{"compound": "ZrO2", "space_group": "P42/nmc", "system": "(100) surface, 9.0 Å film", "method": "BLYP", "E_vac − E_VBM [eV]": 4.95}
{"compound": "K2Be2AsP", "space_group": "P-6m2", "system": "Te substituting for As, 1 in 4", "method": "PBEsol", "a [Å]": 3.824, "unit-cell edge length c [Å]": 10.37, "average of the 3 shortest interatomic distances from the doping site [Å]": 2.368, "lattice volume change on a per-atom basis [%]": 2.606}